{"formula": "amorphous Al2O3 with 7.2 OH per nm²", "case": "reaction O-[C4H12NSi]* + WF6 → O-WF5* + [C4H12NSi]F at a full inhibitor layer of bis(dimethylamino)dimethylsilane (bound by SiMe2(NMe2)2 + H* → SiC4H12N* + C2H7N; 1.8 per nm²), less one molecule per cell,, 1.11 nm² cell", "xc": "r2SCAN+rVV10", "remark": "an unconfirmed saddle; one patch of a glass that a learned potential made; other bonds change too; the slab has a lower form", "r‡(Si–F) for the reacting atoms [Å]": 1.83, "r‡(W–O) for the reacting atoms [Å]": 1.88, "r‡(Si–O) for the reacting atoms [Å]": 1.79, "r‡(W–F) for the reacting atoms [Å]": 2.17}